Task: estimate the GGA-PBEsol result for orthorhombic Al2O3 [Pnnm] (external pressure of 4 GPa).
Answer: computed minimum direct band gap 3.429 eV
In experiments on Al2O3 (hR10, R-3c) at ambient pressure, the band gap is 8.7 eV (ceramic, >99% purity).

Task: estimate the PET-MAD-S 1.6 (machine-learned potential) result for rhombohedral RhPt [R-3m] ((0001) plane strained biaxially by -1.6%).
Answer: lowest optical phonon frequency at Γ (imaginary shown as negative) 124.0 cm^-1